With r²SCAN+rVV10, we obtain for the (100) face of Ba3Ag4Bi4 (space group No. 71) (top layer Ba3Ag4Bi4, then Ba3Ag4Bi4) a direction-averaged surface stress (tensile positive) of 0.7 N/m.
With DFT-r2SCAN, we obtain for the (010) face of LaMgFe2Al7 (space group No. 55) (top layer Al, then LaAl2) a direction-averaged surface stress (tensile positive) of 0.3 N/m.
With DFT-r2SCAN, we obtain for the (100) face of B2 FeRh (space group No. 221) (top layer Fe, then Rh and, on the other side, top layer Rh, then Fe) an average surface formation energy of 2.50 J/m2 and a directionally averaged mean tensile surface stress f of 1.5 N/m.
With DFT-r2SCAN, we obtain for the (20-1) surface of α-Zr2O(PO4)2 (space group C2/m) (ending in O over O and P, from the bulk band edges) a conduction band minimum below the vacuum level of 3.3 eV.
Calculations on the (101) face of GaCrNbO6 (space group No. 102) (top layer O, then Cr, O, O and Nb and, on the other side, top layer O, then Ga) with DFT-r2SCAN yield an average surface formation energy of 0.99 J/m2 and a directionally averaged mean tensile surface stress f of -1.7 N/m.
Calculations on the (10-11) face of Mg2NiCu3 (space group No. 166) (top layer a half layer of Mg, then Cu and, on the other side, top layer a half layer of Mg, then NiCu2) with DFT-r2SCAN yield an average surface formation energy of 1.53 J/m2 and a directionally averaged mean tensile surface stress f of 0.9 N/m.
With DFT-r2SCAN, we obtain for hole self-trapping in Zn3WN4 (space group No. 31) (remark: no self-trapped carrier was found) a self-trapping energy of 0.00 eV.
Calculations on a neutral Si vacancy in α-SrSiO3 (space group C2/c) (site 4e at 0 0.83 0.25, Si-rich) with DFT-r2SCAN yield an unrelaxed defect formation energy of 15.57 eV and a Δμ_tot of 2 μB.
Calculations on the (H(i) + v(Mg)) complex in MgO (space group No. 225) with DFT-r2SCAN yield an ε(0/-1) − E_v of 0.25 eV and an ε(-1/-3) − E_v of 5.72 eV.
With DFT-HSE06, we obtain for the (Si(In) + Be(In)) complex in zinc blende InP (space group No. 216) (remark: shallow levels aren't counted) an only stable charge state of 0 e.
Calculations on the (10-10) surface of BaNbO3 (space group P63/mmc) (ending in half a plane of Ba2O2 over 2 O, from the bulk band edges) with DFT-r2SCAN (remark: The ionisation energy lies outside the usual range, so it may be wrong) yield a conduction band minimum below the vacuum level of 1.4 eV.
With DFT-r2SCAN, we obtain for the (110) surface of InGa2AlO6 (space group C2/c) (ending in O over In) an out-of-plane displacement of outer oxygen atoms (positive away from the slab centre) of 0.02 angstrom.